Calculated properties

bare Cu(111) slab, tetrakis(ethylmethylamido)hafnium adsorbed on a full inhibitor layer of ethanol (bound by EtOH → C2H5O* + ½ H2; 4.7 per nm²), less one molecule per cell,, 1.48 nm² slab cell, gas phase at 10 Pa by transition-state theory on optB88-vdW//r2SCAN+rVV10 (remark: not checked against measurements; with estimated vibrations) => log10 of the equilibrium fractional coverage by the intact molecule at 250 °C, ignoring reactions -5.6
cyclo-C(CCH)CCHCHCH adsorbed on the Al/Co-terminated CoAl(110) surface by r2SCAN+rVV10//rev-vdW-DF2 (remark: the same calculation in rev-vdW-DF2 missed its lab check; the slab's lower magnetic state isn't used) => reaction energy of formation from gaseous CH4 and gaseous H2 8.56 eV
gas-phase reaction SiCl4 → SiCl3 + Cl by PBE0-D3(BJ) => reactant Si-Cl distance to the leaving group 2.022 Å, Wiberg-Mayer bond order to the leaving group (total) 0.91, inverse compliance constant of the breaking bond 307 N/m, QTAIM charge of the leaving ligand in the reactant -0.74 e, electronic dissociation energy to unrelaxed fragments 450 kJ mol⁻¹
ferroelectric LiNbO3 [#161], hydrogen incorporated on the oxygen sublattice (H_O) by HSE06 (remark: the host's gap is unsure; this method missed its lab check) => ε(3+/1+) − Ev 3.25 eV, Ec − ε(3+/1+) 1.98 eV, ε(1+/0) − Ev 4.38 eV, Ec − ε(1+/0) 0.85 eV
restructured a-Al2O3 with F after adsorption of 7.2 HF molecules per nm², removal of one surface atom as AlF3(g), cell area 1.11 nm² by r2SCAN+rVV10 (remark: not checked against measurements; a rebuilt layer, which a real surface needn't reach; an upper bound; one patch of a glass that a learned potential made) => energy cost of removal at the easiest site found, with any ligands abstracted from the surface 3.90 eV
(101)-oriented α-cristobalite SiO2 with a single-silanol surface concentration of 4.9 × 10¹⁴ cm⁻², F atom (in C2H5F4W; bonded to W; accepting an H bond from O; one of 3 alike) of the adsorbed product of the step O-WF5* + BEt3 → O-WEtF4* + BEt2F (earlier: WF6 binds at O-H and loses F as HF), adsorbate coverage of 0.61 per nm² by r2SCAN ΔSCF on r2SCAN+rVV10 geometries (remark: its lab check passed, but had no case like this; the product may have lower forms) => F 1s binding energy (referenced to the vacuum level of the adsorbate-free surface, calibrated to one measured line) 691.33 eV
low-density a-InGaZnO4 model with ρ = 4.75 g·cm⁻³, In atom (bonded to 5 O at 2.02 to 2.38 Å), defect-free, melt-quenched sample 3 by r2SCAN (remark: such values missed their lab check, which had only other elements; a learned potential made the glass) => nuclear quadrupole interaction constant C_Q(¹¹⁵In) -366 MHz, asymmetry ηQ of the quadrupole coupling tensor 0.26
the gas-phase dissociative ionization e⁻ + IrH2F2 → IrHF2⁺ + H + 2 e⁻ by CCSD(T)//ωB97X-D3(BJ) (remark: not checked against measurements) => reaction threshold energy from thermochemistry at 0 K 13.00 eV
layered hexagonal (held flat) Ga0.75Sc0.25N with Y on 12.5% of the cation sites, stress-free, one quasi-random Ga30Sc12Y6N48 cell by HSE06 on r2SCAN+rVV10 geometries (remark: not checked against measurements) => VBO vs. wurtzite phase, anion-site alignment 0.80 eV, conduction band minimum relative to that of the wurtzite phase, anion-aligned -0.08 eV
rock-salt MgO, vanadium incorporated on the magnesium sublattice, charge q = 0, 2S = 3, n_def = 1×10²⁰ cm⁻³ by PBEsol (partly with r2SCAN force constants) + T-matrix and Boltzmann transport (remark: the same calculation in r2SCAN missed its lab check; leaves out scattering by the defect's spin or reorientation) => lattice thermal conductivity κL at 300 K in the mass-only approximation for defect scattering 48.0 W/m-K, LTC at 300 K with the defect modelled solely by changes in interatomic force constants 52.0 W/m-K
tmeda adsorbed on Co/Si-terminated CoSi(100) precovered with 15.4 Si per nm², 1.56 nm² cell, tmeda: tetramethylethylenediamine by RPBE//rev-vdW-DF2 (remark: the same calculation in rev-vdW-DF2 missed its lab check on clean surfaces; the surface itself rearranges; an adsorbed state may be short-lived; the layer is metastable; the clean surface's cell may differ in width) => change in adsorbate binding energy from the clean surface (positive = weakened, negative = strengthened) 0.46 eV
[1-210](10-14) STGB of hcp Ti by r2SCAN (remark: not checked against measurements; r2SCAN puts another bulk phase lower; the work of separation may be too high; may not be converged; may depend on the cell's size) => work of separation 3.54 J/m2